Ta3VO10 (Pm) was studied in PBEsol (remark: doubtful), where its CBM effective mass equals 2.42 m0.